DFT results

1. CsRb4Br5 (Immm): r2SCAN+D4+SOC mean electron mass 0.39 electron masses